Simulation summary

Formula, Symmetry, Case, Theory, Theoretical bandgap energy [eV]
Hg3Mg3Se4Te2, P3m1, -, HSE06, 0.46
Rb2SBr4, I4/mmm, under +1.5% shear between [100] and [001], rSCAN, 2.20
Ga2Au2Pd3, C2/m, "uniaxial ε_[001] = -3%, ε⊥ = 0", HSE06, 0.00
Zn2SSe, P3m1, -, r²SCANh, 2.73